First-principles data

[DFT (PBEsol)] CrIr₂Zn (space group P4/mmm): Θ_D (elastic) = 410.6 K
[PET-OMat-S (machine-learned potential)] ordered Sc₁.₅In₀.₅TiZnN (space group Fmmm): Θ_D (elastic) = 455.7 K
[DFT (PBEsol)] W2SiC (space group Pmm2): Θ_D (elastic) = 393.0 K
[DFT (PBEsol)] ordered MgS₀.₈Se₀.₂ (space group I4/mmm): Θ_D (elastic) = 522.0 K
[DFT (r2SCAN)] In₆P₂As₃Sb (space group Pmm2): Θ_D (elastic) = 254.2 K
[DFT (PBEsol)] InGa3AsSb3 (space group R3m): Θ_D (elastic) = 239.4 K
[DFT (PBEsol)] Ru2Ni (space group Cmcm): Θ_D (elastic) = 479.7 K
[hybrid DFT (HSE06)] MnP-type zirconium monotelluride (space group Pnma): Θ_D (elastic) = 303.5 K
[DFT (PBEsol)] Ba₂PbBr₃I₃ (space group P6̄2m): Θ_D (elastic) = 164.3 K
[DFT (PBEsol)] gadolinium scandium oxide (GdScO₃) (space group P2₁/m): Θ_D (elastic) = 390.1 K
[PET-MAD-S 1.6 (machine-learned potential)] CuCdHgAlS4 (space group I-4): Θ_D (elastic) = 255.3 K
[rigid-ion Morse (force field)] ordered Li₂Ba₀.₅Sr₀.₅O₂ (space group C2/m): Θ_D (elastic) = 409.6 K
[DFT (PBEsol)] FrNa₂AsS₄ (space group I4̄2m): Θ_D (elastic) = 175.3 K
[DFT (PBEsol)] GaAl₂B₂As₅ (space group R3m): Θ_D (elastic) = 419.4 K
[DFT (PBEsol)] BeHg₃S₄ (space group I4̄2m): Θ_D (elastic) = 216.9 K
[SevenNet-l3i5 (machine-learned potential)] Sr₂SbAsO₆ (space group C2/m): Θ_D (elastic) = 414.1 K
[DFT (PBEsol)] La₃As₂S (space group Immm): Θ_D (elastic) = 295.1 K
[PET-MAD-S 1.6 (machine-learned potential)] ordered Rb₀.₅Na₀.₅Mg₀.₅Cd₀.₅Bi (space group Pmm2): Θ_D (elastic) = 148.5 K
[DFT (r2SCAN)] LaCoPb₂Si (space group Fmm2): Θ_D (elastic) = 238.9 K
[EAM (force field)] Co₇Cu₃ (space group Amm2): Θ_D (elastic) = 397.9 K
[PET-OMat-S (machine-learned potential)] RuCo4Si5 (space group Cmmm): Θ_D (elastic) = 400.9 K
[DFT (r2SCAN)] Pd₂Pt₃Te (space group C2/m): Θ_D (elastic) = 189.0 K
[PET-OMat-S (machine-learned potential)] AgAuSb₂Te₂ (space group Cm): Θ_D (elastic) = 146.8 K
[PET-OMat-S (machine-learned potential)] Ge₅Sb₃ (space group Pm3̄m): Θ_D (elastic) = 190.7 K
[DFT (r2SCAN)] Na4CuAgCl6 (space group Cmmm): Θ_D (elastic) = 267.2 K
[DFT (PBEsol)] BaPb4Se5 (space group Immm): Θ_D (elastic) = 192.6 K
[DFT (PBEsol)] Cs2AlHF4 (space group P4/mmm): Θ_D (elastic) = 241.9 K
[PET-MAD-S 1.6 (machine-learned potential)] Pd8BiP3 (space group Cm): Θ_D (elastic) = 187.3 K
[PET-OMat-S+D3(BJ) (machine-learned potential)] Cs₂HfBr₄ClI (space group I4mm): Θ_D (elastic) = 112.5 K
[DFT (r2SCAN)] Cs₂YbBrCl₃ (space group Immm): Θ_D (elastic) = 148.7 K
[PET-OMat-S (machine-learned potential)] ordered Hf₀.₇₅Zr₀.₂₅IrSb (space group P4̄2m): Θ_D (elastic) = 268.5 K
[SevenNet-0 (machine-learned potential)] Ba₃SiGe₂O₉ (space group R3̄m): Θ_D (elastic) = 443.6 K